DFT results

Compound; Symmetry; System; Method; Substitutional energy [eV]
C3NTi4; R-3m, no. 166; P-for-N substitution, 1 out of 4; MACE-MPA-0 (machine-learned potential); 2.81